Computed values

Compound & Symmetry & Case & Method & Mean electron mass [electron masses] \\
\hline
ordered Mg$_{0.5}$Cd$_{0.5}$SnO$_3$ & R3 & biaxially strained by +0.75% in the (10-10) plane & PBEsol+D3 & 0.22 \\